Calculated properties

- CoNi2Cu (R-3m, #166): r2SCAN with spin–orbit coupling orbital moment of Co for a-axis magnetisation 0.078 μB
- GdAg2InO4 (P-3m1, #164): r2SCAN with spin–orbit coupling orbital contribution to the Gd magnetic moment with spins oriented along [−0.06 −0.13 1] 0.018 μB, orbital moment of Gd for a-axis magnetisation 0.016 μB
- LiMnIrH6 (F-43m): r2SCAN with spin–orbit coupling Mn orbital magnetic moment (spin quantization axis along c) 0.023 μB, orbital moment of Mn for a-axis magnetisation 0.021 μB
- MoCo2Rh (Amm2, #38): r2SCAN with spin–orbit coupling orbital moment of Rh for a-axis magnetisation 0.007 μB, Rh orbital magnetic moment (spin quantization axis along c) 0.006 μB
- VMnRu2 (P4/mmm): r2SCAN with spin–orbit coupling Mn orbital magnetic moment (spin quantization axis along c) 0.016 μB, Mn orbital moment for magnetization along [110] 0.023 μB
- Mn2Fe5Al (I4/mmm, #139): r2SCAN with spin–orbit coupling Mn orbital magnetic moment (spin quantization axis along c) 0.006 μB, Al orbital magnetic moment (spin quantization axis along c) -0.002 μB, orbital moment of Mn for a-axis magnetisation 0.009 μB, orbital moment of Al for a-axis magnetisation -0.002 μB
- FeGaAl (I4mm, #107): r2SCAN with spin–orbit coupling Fe orbital magnetic moment (spin quantization axis along c) 0.035 μB, Fe orbital moment for magnetization along [1 −1 0] 0.035 μB
- Hf5Co6Al (Immm, #71): r2SCAN with spin–orbit coupling Al orbital magnetic moment (spin quantization axis along c) 0.001 μB, orbital moment μ_L of Al for b-axis magnetisation 0.004 μB
- Ni7Pt2Cu (P-1): r2SCAN with spin–orbit coupling orbital contribution to the Pt magnetic moment with spins oriented along [0.15 1 −0.39] 0.076 μB, orbital contribution to the Cu magnetic moment with spins oriented along [0.15 1 −0.39] -0.008 μB, orbital contribution to the Pt magnetic moment with spins oriented along [1 −0.11 −0.02] 0.075 μB, orbital contribution to the Cu magnetic moment with spins oriented along [1 −0.11 −0.02] 0.003 μB
- ScNbFe2 (P4/mmm, #123): r2SCAN with spin–orbit coupling Fe orbital magnetic moment (spin quantization axis along c) 0.023 μB, orbital moment of Fe for a-axis magnetisation 0.023 μB
- CrTiS3 (R-3, #148): r2SCAN with spin–orbit coupling Cr orbital magnetic moment (spin quantization axis along c) -0.016 μB, orbital moment of Cr for a-axis magnetisation -0.015 μB
- CaMn6Ge6 (P6/mmm, #191): r2SCAN with spin–orbit coupling Mn orbital magnetic moment (spin quantization axis along c) 0.022 μB, orbital moment of Mn for a-axis magnetisation 0.019 μB